Computed values

r²SCAN run on cubic ScAl₃ (#221), Ar interstitial (Arᵢ), Ar takes a site of Al and pushes that atom out, under 1 bar of Ar, if no compound forms (remark: not checked against measurements; the small cell strains the interstitial, raising its energy) finished: log10 of the solubility in Ar atoms per host atom (100 °C) = -113.8, log10 of the solubility in Ar atoms per host atom (400 °C) = -65.7, log10 of the solubility in Ar atoms per host atom (800 °C) = -43.4